r2SCAN+rVV10 gives a vacancy of Sn beside an adatom of H in free-standing monolayer 1T-SnS2 (remark: a lower bound, as the guest's own compounds aren't counted; not checked against measurements) a formation energy of the neutral defect under Sn-rich conditions, with μ_H referenced to H2 gas of 3.88 eV and a formation energy of the neutral defect under S-rich conditions, with μ_H referenced to H2 gas of 2.50 eV.
rev-vdW-DF2 gives Cr at the Mo site of a free-standing 2H-phase Janus MoSSe monolayer (remark: its spin or shape changed in this method; not checked against measurements) a formation energy of the neutral defect, referenced to bcc Cr and bcc Mo of 0.75 eV.
rev-vdW-DF2 gives Ni substituting for Mo adjacent to V_S in free-standing monolayer 2H-MoS2 (remark: a lower bound, as the guest's own compounds aren't counted; not checked against measurements) a defect formation energy in the neutral charge state, Mo-rich limit, bulk fcc Ni as the Ni reservoir of 4.15 eV and a defect formation energy in the neutral charge state, S-rich limit, bulk fcc Ni as the Ni reservoir of 2.81 eV.
hybrid DFT (HSE06) predicts that a substitutional carbon pair on neighboring S sites in opposite sublayers of substrate-free monolayer WS2 (2H phase) (remark: not checked against measurements) has a formation energy when neutral (from graphite and α-S) of 7.39 eV.
hybrid DFT (HSE06) gives Cr on Mo's site beside an adatom of H in free-standing monolayer 2H-MoSe2 (remark: the same atoms are lower as another defect; a hybrid suits the metal reservoir poorly; not checked against measurements) a formation energy when neutral (from bcc Cr, H2 gas and bcc Mo) of 2.22 eV.
r2SCAN+rVV10 predicts that OH on Se's site in free-standing monolayer WSe2 (2H) under 2% biaxial compression (remark: a lower bound, as the guest's own compounds aren't counted; not checked against measurements) has a ΔHf of the neutral defect, W-rich, O referenced to O2 gas and H to H2 gas of -1.40 eV and a ΔHf of the neutral defect, Se-rich, O referenced to O2 gas and H to H2 gas of -0.61 eV.
hybrid DFT (HSE06) gives titanium adatom on a single layer of TiS3 in vacuum, with no substrate (remark: depends on the cell's size; the same atoms are lower as another defect; not checked against measurements) an E_form of the neutral defect relative to bulk hcp Ti of -0.51 eV, a neutral-state formation energy at the Ti-rich chemical potential limit of -0.51 eV and a neutral-state formation energy at the S-rich chemical potential limit of 3.97 eV.
hybrid DFT (HSE06) predicts that an adatom of F on free-standing monolayer SnSe (puckered) (remark: not checked against measurements) has a ΔHf(q = 0) vs F2 gas of -2.27 eV.
rev-vdW-DF2 predicts that F_S point defect in unsupported puckered 2D SnS (remark: a carrier spreads over the cell; its spin or shape changed in this method; not checked against measurements) has an E_f(q=0), references F2 gas and α-S of -1.48 eV.
hybrid DFT (HSE06) gives Si on Se's site in free-standing monolayer 1T-HfSe2 (remark: a lower bound, as the guest's own compounds aren't counted; not checked against measurements) a formation energy of the neutral defect under Hf-rich conditions, with μ_Si referenced to diamond-structure Si of 2.36 eV and a formation energy of the neutral defect under Se-rich conditions, with μ_Si referenced to diamond-structure Si of 4.69 eV.
r2SCAN+rVV10 predicts that a freestanding MoSi2N4 monolayer with one inner N atom replaced by C (remark: depends on the cell's size; not checked against measurements) has a formation energy when neutral (from graphite and N2 gas) of 3.18 eV.
rev-vdW-DF2 predicts that Ag on N's site in free-standing monolayer h-BN (remark: a lower bound, as the guest's own compounds aren't counted; not checked against measurements) has a defect formation energy in the neutral charge state, B-rich limit, bulk fcc Ag as the Ag reservoir of 5.72 eV and a defect formation energy in the neutral charge state, N-rich limit, bulk fcc Ag as the Ag reservoir of 8.27 eV.